Task: estimate the PBEsol result for ZrCoSi₃(100) (#65) (film thickness 7.6 Å).
Answer: mean density of states in a window of roughly ±0.2 eV centred on EF 0.666 states/eV per atom